Simulation summary

Q: What does r²SCAN+U give for NiVO$_4$ (Cm)?
A: The electron mass (at 4° from c) is 1.1 m_e, the electron mass (along b) is 5.9 m_e and the electron mass (at 4° from the normal to the bc plane) is 8.8 m_e.

Task: estimate the r²SCAN+rVV10 result for CuAsBrCl$_6$ (P1).
Answer: electron mass (along [110]) 3.4 m_e and electron mass (at 17° from [1−11]) 25 m_e

Task: estimate the r²SCAN+rVV10 result for MgC$_2$S$_2$O$_6$F$_6$ (R-3).
Answer: electron mass (in the ab plane) 0.76 m_e and electron mass (along c) 3.5 m_e

Task: estimate the r²SCAN+rVV10 result for NaTl$_3$Np$_2$Te$_6$ (C2/m).
Answer: electron mass (at 10° from [10−1]) 5.1 m_e, electron mass (along b) 8.4 m_e and electron mass (at 15° from [101]) 11 m_e

Q: What does r²SCAN+rVV10 give for La7HgBr12 (R-3)?
A: The electron mass (in the ab plane) is 29 m_e and the electron mass (along c) is 0.14 m_e.

Task: estimate the DFT-r2SCAN result for Bi$_3$O$_4$Cl (P4/mmm).
Answer: electron mass (in the ab plane) 0.25 m_e and electron mass (along c) 0.71 m_e

Task: estimate the DFT-r2SCAN result for PdV$_2$O$_6$ (C2/c).
Answer: electron mass (at 14° from c) 2.1 m_e, electron mass (at 14° from the normal to the bc plane) 3.0 m_e and electron mass (along b) 3.1 m_e

Q: What does r²SCAN+rVV10 give for Ba$_2$S$_3$ (Cm)?
A: The electron mass (at 3° from [101]) is 0.27 m_e and the electron mass (at 15° from [10−1]) is 1.4 m_e.

Task: estimate the r²SCAN+rVV10 result for BaBiAlS$_4$ (P2$_1$/m).
Answer: electron mass (along b) 0.47 m_e, electron mass (at 18° from the normal to the ab plane) 1.3 m_e and electron mass (at 18° from a) 1.6 m_e

Q: What does r²SCAN+rVV10 give for BaAg$_2$NpBr$_8$ (P-1)?
A: The electron mass (at 20° from [1−1−1]) is 13 m_e, the electron mass (at 18° from [1−11]) is 16 m_e and the electron mass (at 11° from [110]) is 47 m_e.

Q: What does DFT-r2SCAN give for ordered Cs$_{0.5}$K$_{0.5}$C (Pnma)?
A: The electron mass (along b) is 1.1 m_e, the electron mass (along a) is 1.1 m_e and the electron mass (along c) is 2.6 m_e.

Q: What does r²SCAN+U+rVV10 give for TlYVCl6 (P-31c)?
A: The electron mass (in the ab plane) is 3.0 m_e and the electron mass (along c) is 2.9 m_e.

Task: estimate the DFT-r2SCAN result for weberite-type La$_3$TaO$_7$ (Cmcm).
Answer: electron mass (along c) 0.74 m_e, electron mass (along a) 8.9 m_e and electron mass (along b) 11 m_e

Q: What does DFT-r2SCAN give for Li3SmAs2 (P-3m1)?
A: The electron mass (in the ab plane) is 0.28 m_e and the electron mass (along c) is 0.44 m_e.

Task: estimate the r²SCAN+rVV10 result for Cu$_3$NbTe$_3$Se (R3m).
Answer: electron mass (in the ab plane) 1.0 m_e and electron mass (along c) 1.1 m_e

Task: estimate the r²SCAN+rVV10 result for RbCdRhCl$_6$ (P312).
Answer: electron mass (in the ab plane) 9.5 m_e and electron mass (along c) 6.2 m_e

Q: What does r²SCAN+rVV10 give for NaPaCl$_5$ (C2/c)?
A: The electron mass (at 5° from c) is 48 m_e.

Q: What does DFT-r2SCAN give for Ca$_{10}$Si$_3$O$_{12}$(SO$_4$)$_3$F$_2$ (P-6)?
A: The electron mass (in the ab plane) is 0.54 m_e and the electron mass (along c) is 0.58 m_e.

Task: estimate the r²SCAN+rVV10 result for C10H10O5Pb (P-1).
Answer: electron mass (at 16° from [110]) 1.2 m_e, electron mass (at 15° from the normal to the ab plane) 2.1 m_e and electron mass (at 17° from [1−10]) 2.4 m_e

Q: What does DFT-r2SCAN give for Ac$_2$MgMnS$_5$ (Cmc2$_1$)?
A: The electron mass (along a) is 0.40 m_e, the electron mass (along c) is 0.45 m_e and the electron mass (along b) is 1.0 m_e.

Task: estimate the DFT-r2SCAN result for InGa2N3 (Cmc21).
Answer: electron mass (along c) 0.14 m_e, electron mass (along b) 0.15 m_e and electron mass (along a) 0.15 m_e

Task: estimate the r²SCAN+rVV10 result for IrSF (P3m1).
Answer: electron mass (in the ab plane) 2.0 m_e and electron mass (along c) 1.5 m_e

Q: What does r²SCAN+rVV10 give for CH$_8$N$_3$O$_3$P (P2$_1$)?
A: The electron mass (normal to the ab plane) is 3.6 m_e, the electron mass (along b) is 4.0 m_e and the electron mass (along a) is 9.4 m_e.

Task: estimate the r²SCAN+U result for Y$_2$CoCrO$_6$ (P2$_1$/c).
Answer: electron mass (along a) 2.5 m_e, electron mass (along b) 2.6 m_e and electron mass (normal to the ab plane) 11 m_e

Q: What does r²SCAN+U+rVV10 give for KFe$_2$Br$_8$ (C2/m)?
A: The electron mass (at 27° from [101]) is 4.2 m_e and the electron mass (at 9° from [10−1]) is 48 m_e.

Task: estimate the r²SCAN+U+rVV10 result for (NH$_4$)$_2$V(NH$_3$)Cl$_5$ (Pnma).
Answer: electron mass (along a) 4.0 m_e and electron mass (along c) 4.8 m_e

Q: What does DFT-r2SCAN give for CsTcF$_5$ (Imma)?
A: The electron mass (along a) is 0.42 m_e, the electron mass (along c) is 32 m_e and the electron mass (along b) is 43 m_e.

Q: What does r²SCAN+rVV10 give for RbBrCl4 (P-1)?
A: The electron mass (at 16° from [1−11]) is 0.53 m_e, the electron mass (at 18° from b) is 11 m_e and the electron mass (at 11° from [10−1]) is 22 m_e.

Q: What does r²SCAN+rVV10 give for C$_{10}$H$_{18}$O$_4$ (P-1)?
A: The electron mass (at 10° from a) is 1.7 m_e and the electron mass (at 13° from the normal to the ac plane) is 5.3 m_e.

Task: estimate the DFT-r2SCAN result for La$_2$WO$_6$ (P2$_1$2$_1$2$_1$).
Answer: electron mass (along a) 4.2 m_e, electron mass (along b) 20 m_e and electron mass (along c) 28 m_e

Q: What does DFT-r2SCAN give for BaV2O6 (C2/m)?
A: The electron mass (along b) is 1.5 m_e, the electron mass (at 9° from [101]) is 4.9 m_e and the electron mass (at 19° from [10−1]) is 26 m_e.

Task: estimate the r²SCAN+U+rVV10 result for ordered Cs$_{0.5}$Rb$_{0.5}$CoCl$_4$ (P-1).
Answer: electron mass (at 4° from [10−1]) 24 m_e